Calculated properties

ScI3 (No. 148) was studied in MACE-MPA-0+D3(BJ) (machine-learned potential), where its energy of formation equals -1.62 eV/atom. When it is measured, the formation enthalpy is -552 kJ/mol (FeCl3 type, 298 K).
YMn2Si (R3m) was studied in PBEsol, where its energy of formation equals -0.41 eV/atom.